Calculated properties

Q: What does LDA give for GaY₃O in Pm3̄m?
A: The bulk modulus is 100 GPa.

Task: estimate the PET-OMat-S (machine-learned potential) result for Mn5In in Cmmm.
Answer: bulk modulus 127 GPa

Task: estimate the SevenNet-l3i5 (machine-learned potential) result for WMoNi2 in P4/mmm.
Answer: bulk modulus 256 GPa

Q: What does r2SCAN give for Sr₄PBr₅ in C2/m?
A: The bulk modulus is 19 GPa.

Q: What does PBEsol give for Co2AgCu3 in P4/mmm (remark: doubtful: the cell is unstable against strain in DFT)?
A: The bulk modulus is 172 GPa.

Q: What does MACE-MPA-0 (machine-learned potential) give for AlCoW₂Nb₄ in R3̄m?
A: The bulk modulus is 206 GPa.

Task: estimate the Stillinger-Weber (force field) result for Cd₆HgTe₇ in I4̄m2.
Answer: bulk modulus 43 GPa

Q: What does PET-OMat-S (machine-learned potential) give for Ir₄P₄Se₃S in R3?
A: The bulk modulus is 177 GPa.

Q: What does PET-OMat-S (machine-learned potential) give for Sc2InSe in R-3m?
A: The bulk modulus is 68 GPa.

Task: estimate the HSE06 result for Al₂AgNi in Fm3̄m.
Answer: bulk modulus 136 GPa

Q: What does PBEsol give for Bi₃Ba₆N₂ in I4/mmm?
A: The bulk modulus is 31 GPa.

Q: What does HSE06 give for Ba₁₀N₄SeS₃ in P1?
A: The bulk modulus is 32 GPa.

Q: What does SevenNet-l3i5 (machine-learned potential) give for In6P2AsSb3 in P3m1?
A: The bulk modulus is 43 GPa.

Task: estimate the PBEsol result for 2H-AgInO₂ in P6₃/mmc.
Answer: bulk modulus 124 GPa

Task: estimate the PBEsol result for Cu₃Pt₄Mn in Pmmm.
Answer: bulk modulus 220 GPa

Task: estimate the r2SCAN result for TiMn₂ZnO₆ in R3.
Answer: bulk modulus 180 GPa